Calculated properties

* AlGa2Au3, (001) film, about 10 Å thick ({001} on the underlying tetragonal axes), with Pt for the outermost Au: HSE12 calculated band gap 0.0 eV
* orthorhombic WNbTa2S8 (space group No. 25), neutral v_Ta center (site 2 of 2), 24-atom cell: optB88-vdW electronic DOS in a window of about ±0.4 eV centered on the Fermi energy 0.523 states/eV per atom
* tetragonal AlScGe (space group No. 129), (100) facet, 11.6 Å film: HSE06 hybrid DFT calculated band gap 0.0 eV
* tetragonal Al7Ni4Co3 (space group No. 99): LAK (remark: doubtful: it includes the strain energy of another functional's geometry) enthalpy of formation -0.5 eV atom⁻¹